Computed values

Formula & Case & Theory & Remark & log10 of the ratio of the uptake rate on Cu(111) to that on SiO$_2$ at 150 °C \\
\hline
pristine Cu(111) compared to a-SiO$_2$ with a surface OH density of 4.1 per nm² & initial uptake of HfCl4 after the inhibitor pivalic acid (100 Pa; a layer with a one-molecule gap in each cell wherever it stays), precursor at 10 Pa & transition-state theory on rev-vdW-DF2//r2SCAN+rVV10 (no better than guessing on published processes) & this method missed its lab check on sticking probabilities; first steps on ideal surfaces, not a film's selectivity; one patch of a glass that a learned potential made; the slab has a lower form; this approach missed its lab check on selectivity; uptake on Cu(111) is rough; uptake on SiO2 may be too low & 0.1 \\